According to r²SCAN+rVV10//rev-vdW-DF2, the reaction Ni(iPr-amd)* + H* → Ni* + HiPr-amd* on Al-terminated Ni2Al3(10-11) (HiPr-amd: N,N'-diisopropylacetamidine, iPr-amd: N,N'-diisopropylacetamidinate) (remark: the same calculation in rev-vdW-DF2 missed its lab check) has an E<sub>a</sub> relative to separately adsorbed reactants of 1.93 eV.
At the RPBE//rev-vdW-DF2 level, the reaction C6H6* + O* → cyclo[CCHCHCHCHCH]* + OH* on Ir(100) shows an E<sub>a</sub> relative to separately adsorbed reactants of 1.18 eV.